Calculated properties

When the (0001) surface plane of trigonal Mg₂Sn₅Te₈ (P-3m1) is calculated with DFT (r2SCAN), the surface energy is 0.04 J/m². When the (011) surface of CuSeO4 (Pnma) is calculated with r2SCAN+U+rVV10, the surface energy is 0.55 J/m².